First-principles data

DFT (PBEsol) gives the band of the antisymmetric deformation of CH3 bonded to Al (2 modes per cell) at the reacting site after the step AlMe2(OiPr) → AlMe(OiPr)* + Me* on bare Mo(110) (1.1 nm² cell) (remark: not checked against measurements; the product may have lower forms) an IR intensity per cell with the field normal to the surface of 0.5 km/mol.
PBEsol on HSE06 geometries gives a Te atom occupying an O lattice site (Te_O) in m-hafnium dioxide (charge +1, spin 1/2, on the O site with 3 Hf at a mean 2.08 Å, about C1 symmetry, nucleus: Hf with 6 O at 2.02 to 2.26 Å and 1 Te at 2.93 Å, 2.93 Å from the atom with the most spin) (remark: this charge is never the stable one) a net unpaired spin inside the atomic Voronoi polyhedron of 0.026 electrons.
HSE06 hybrid DFT predicts that the vacancy-H pair (Vac_Te–Hᵢ) in CdTe (cadmium telluride) (most stable geometry for each charge state) (remark: the pair may not be bound; not checked against measurements) has an algebraically smallest eigenvalue of Pij, the elastic dipole tensor, in the +3 charge state with EF at the valence-band edge (positive if the crystal expands) of 14.7 eV, a second-largest principal value of the elastic dipole tensor Pij at q = +3 with the Fermi level at the valence band edge (positive sign for expansion) of 15.9 eV and a P1 in the +3 charge state for EF = Ev (elastic dipole principal values ordered P1 ≥ P2 ≥ P3, positive for dilatation of the crystal) of 16.4 eV.
r2SCAN+rVV10 on rev-vdW-DF2 geometries gives an ordered monolayer of the thiol C6H5F9S (R-SH → RS* + H*, R = 1H,1H,2H,2H-perfluorohexyl, H* on a surface anion) on clean wz-ZnO(10-10) surface (molecules packed at 1.99 per nm², 1 to a cell) (remark: this kind of calculation missed its lab check; such changes were mostly too negative) a work function change upon coating (vacuum level shift, no band bending) of -0.07 eV.